Computed values

| Formula | Symmetry | Case | Method | Remark | Result |
|---|---|---|---|---|---|
| the aqueous cleavage of the Si-Si bond of SiH2(NH2)-SiH3 (a cluster model of silicon-rich nitride) by water | - | 3 further explicit waters, in pure water, an alternative to the lowest path found, associative path | LC-ωPBE-D3(BJ)/SMD//B3LYP-D4 | this method missed its lab check | Gibbs energy barrier at 25 °C (largest rise from the reactants or any minimum reached first) 90.1 kJ/mol |
| one Ta atom on free-standing pristine monolayer 1H-WSe2, at 4% biaxial tension | - | - | RPBE on r²SCAN+rVV10 geometries | the same calculation in r2SCAN+rVV10 missed its lab check | binding energy (at its deepest site, against the free atom, positive if bound) 4.62 eV |
| W | Pm-3n | Sb solute | r2SCAN meta-GGA | this method missed its lab check on differences between solutes | equilibrium activation energy of diffusion by vacancies, from its most stable site 6.28 eV |
| ordered Hf0.5Zr0.5O2 | P-1 | Br replacing O, an ordered alloy, on the 2i site with 1 Hf + 2 Zr + 1 O neighbours at a mean 2.20 Å | DD-RSH-CAM | a lower state may be missing; a further charge may be stable; this method missed its lab check | highest stable charge 3 e |
| monoclinic HfO2 | P2_1/c | pair made of N replacing O and In replacing Hf, charge +1, spin 1/2, on the O site with 3 Hf at a mean 2.08 Å, about C1 symmetry, nucleus: O with 3 Hf at 2.07 to 2.16 Å, 2.59 Å from the atom with the most spin | HSE06 hybrid DFT | - | net p spin on the atom (in its PAW sphere) 0.027 electrons |
| zinc-blende GaAs | F-43m | As on Ga's site next to C on As's site, charge -1, atom: As with 1 C at 2.05 Å and 3 As at 2.64 to 2.72 Å, part of the defect | r2SCAN meta-GGA | - | Bader charge of As (ground state) 0.45 e; change in the Bader charge of As (from the perfect crystal) 1.12 e |
| bare (100)-oriented germanium surface with asymmetric dimers in a primitive (2×2) pattern | - | surface Ge atom (bonded to 3 Ge, and to C of the adsorbate; 0.5 Å below the adsorbate-free surface's top heavy atom) beside intact adsorbed MgCp2, coverage 0.78 per nm² | HSE06 ΔSCF on r²SCAN+rVV10 geometries | its lab check passed, but had no case like this; partly dissociated, with a bond stretched by over 18%; a 3p hole stands in for the 3d one | core-level Ge 3d5/2 binding energy (from the vacuum level of the adsorbate-free surface, calibrated to one measured line) 33.96 eV; core-level Ge 3d5/2 binding-energy shift (relative to the substrate's own line) 0.14 eV |
| aqueous cleavage of the Sn-O bond of Sn(CH3)2(OH)-OSn(OH)2CH3 (a cluster model of a tin-oxo resist) by H2O2 (keeping its O-O bond) | - | 3 further explicit waters, etchant at 1 mol/L, a path on which the metal first binds the new group | ωB97M-V/C-PCM//B3LYP-D4 | this method missed its lab check; includes the metal's uptake of water; the metal may hold too few waters; forms with a further bridge, which can be much lower, were left out | Gibbs energy of the reactant complex relative to the separated reactants (25 °C) -17.3 kJ/mol; Gibbs energy of the first transition state relative to the separated reactants (Sn-O forms and H transfer, 25 °C) 11.2 kJ/mol; Gibbs energy of the intermediate relative to the separated reactants (with the bond whole and a new group other than water on the metal, 25 °C) -19.9 kJ/mol; Gibbs energy of the product complex relative to the separated reactants (25 °C) -6.2 kJ/mol |
| Ca-doped SrTiO3 perovskite (4 Ca replacing Sr per 8 f.u.) | - | one quasi-random cell, (111) film at +2% biaxial strain, space group P1, pseudocubic axes a ≤ b ≤ c | DFT-LDA | not checked against measurements | lattice constant a 3.841 Å; lattice constant b 3.853 Å; lattice constant c 3.884 Å; volume per formula unit 57.45 Å³ |
| α-Al2O3 | R-3c | In replacing Al, net spin 1 μB at charge -1 and 0 μB at charge -2 | r2SCAN meta-GGA | one charge is never the lowest (negative U); such values missed their lab check | emission width at 0 K (hole capture at charge -2) 0.67 eV |
| amorphous indium gallium zinc oxide with an atomic ratio of In:Ga:Zn = 1:4:1 | - | O atom (of a hydroxyl; neighbours Zn at 1.96 Å (which has 4 O), Ga at 2.12 Å (5 O), In at 2.52 Å (6 O); H at 0.961 Å; 0.96 Å from the defect) at interstitial H (charge -1; as a hydroxyl; nearest metals Ga at 2.4 Å, Zn at 2.4 Å, Ga at 2.5 Å, Ga at 2.5 Å and In at 2.8 Å) | r2SCAN meta-GGA | such values missed their lab check; a learned potential made the glass; metals trap two of the electrons, and in HSE06 such forms are almost never as stable as charge +1 | quadrupole coupling C_Q of ¹⁷O -6.53 MHz; field-gradient asymmetry η 0.84 |
| interstitial O near the interface of amorphous La2O3 on amorphous SiO2 | - | 2.7 Å into the amorphous La2O3 from interface 1, bonded to 2 La + 1 O at charge 0, bonded to 3 La + 1 Si at charge -2 | HISS | one site in one model; includes a wider rearrangement of the stack; the defect moves or rebonds away from this site; not converged with the cell's size; the same calculation in HSE06 missed its lab check | effective correlation energy U (charge -1) -0.58 eV |
| amorphous In-Zn oxide (In:Zn = 1:2) | - | O atom (bonded to 2 In and 2 Zn at 1.99 to 2.16 Å) (the lower in coupling of 2 such), defect-free, quenched sample 3 | r2SCAN meta-GGA | such values missed their lab check; a learned potential made the glass | quadrupole coupling C_Q of ¹⁷O 1.27 MHz; field-gradient asymmetry η 0.59 |
| CuAu-I ordered InGaAs2 | P-4m2 | Be on Ga's site next to interstitial H, In and Ga in alternate (001) planes (the real alloy is mostly random), charge 0, atom: Be with 3 As at 2.22 to 2.25 Å, part of the defect | HSE06 ΔSCF on r²SCAN geometries | such values missed their lab check, which had only other elements; one k-point can split like atoms by about 0.3 eV | core-level Be 1s binding-energy shift (relative to Be on Ga's site at charge -1) 0.64 eV |
| non-crystalline Ta3N5 | - | reaction Ta-N + HBr → Ta-Br + H-N of one molecule with one Ta-N bond, at one 2 Å bond picked for a low transition state, with the attacked Ta bonded to 5 N, and the leaving N to 3 Ta at angles of 113° and 137° to the bond | PBE0-D3(BJ) on r²SCAN+rVV10 geometries | a learned potential made the glass | calculated gap of the cell at Γ (before the molecule comes) 3.08 eV |
| SiC | F-43m | in compression along [111], other stresses relaxed | DFT (PBEsol) | - | true compressive stress (at 24% compressive strain) 114.5 GPa; true compressive stress (at 26% compressive strain) 111.5 GPa |